Simulation summary

crystal & space group & case & theory & substitution energy E$_{sub}$ [eV] \\
\hline
niobium platinum silicide (NbPtSi) & No. 62 & Zn$_{Pt}$, 1 in 8 & SevenNet-0 (machine-learned potential) & 1.42 \\